The neutral point defect V_Mg in tetragonal MgCu₆Si₂ [P4/mmm, no. 123] (36 atoms/cell) was studied in PBEsol, where its N(E) within ~0.4 eV of EF equals 0.314 states/eV per atom.

Within r2SCAN, monoclinic BaCaCoN₂ [C2/m, no. 12] is found to have a N(E) within ~0.4 eV of EF of 0.421 states/eV per atom, a spin polarization ratio near the Fermi energy of -48.11 % and a largest atomic spin magnetic moment of 1.568 μ_B.

Ba2Mg6Ge3 [P31m] was studied in PBEsol, where its N(E) within ~0.4 eV of EF equals 0.394 states/eV per atom.

Ta4AlGe [P4/mcc] was studied in HISS, where its N(E) within ~0.4 eV of EF equals 0.403 states/eV per atom.

The neutral point defect Ti_W in cubic TiTaWMo [F-43m, no. 216] (32 atoms/cell) was studied in r2SCAN, where its N(E) within ~0.4 eV of EF equals 1.165 states/eV per atom.

Within optB88-vdW, the point defect Si_Al (site 1 of 4) in monoclinic Ga₄Al₄N₇As [Cm, no. 8] (1 in every 8 substituted) is found to have a N(E) within ~0.4 eV of EF of 0.101 states/eV per atom.

The point defect Re_W in δ-tungsten carbide (1 in every 18 substituted) was studied in HSE03, where its N(E) within ~0.4 eV of EF equals 0.090 states/eV per atom.

Within HSE12s, the neutral point defect V_Au (next to 2 Au, 4 Mg and 6 Pd) in monoclinic Mg₂Pd₅Au₅ [C2/m, no. 12] (36 atoms/cell) is found to have a N(E) within ~0.4 eV of EF of 0.245 states/eV per atom.